First-principles data

Crystal	Symmetry	experimental value	Functional	Debye temperature from elastic wave velocities [K]
CsKNa2Se2	P4mm	-	DFT-PBEsol	179.0
Fe2NiTe3	R-3c	-	SevenNet-0 (machine-learned potential)	207.6
SrZnO2 (strontium zinc oxide)	P3121	-	HISS	362.7
Sn3ZnSeTe3	Amm2	-	DFT-PBEsol	187.2
ScZnIn2	P4/mmm	-	DFT-PBEsol	314.5
Cd4MgS5	R3m	-	DFT-PBEsol	233.8
wurtzite gallium(III) nitride	P63mc	Debye temperature 600 K (298 K)	PET-OMAD-S (machine-learned potential)	602.8
Ca2PbSb2	Immm	-	HISS	215.7